Computed values

| formula | symmetry | method | remark | largest atomic moment [μB] | magnetisation [T] | size of the spin polarisation at Fermi level [%] | lead of parallel spins over the best other order [meV per magnetic atom] |
|---|---|---|---|---|---|---|---|
| Na6UMg2P | Pmmn | r²SCAN | the magnetic order is undecided | 2.30 | 0.11 | 14 | 1 |